Simulation summary

a Si4TiV(010) slab [P21/m] (slab thickness = 7.1 Å) was studied in r2SCAN (remark: doubtful: it includes the strain energy of another functional's geometry), where its specific surface energy equals 1.60 J/m².
A neutral H_i center in Ge3Si7 [P1] (Ge-rich limit, 30-atom supercell) was studied in MACE-MPA-0 (machine-learned potential), where its formation energy E_f equals 1.02 eV.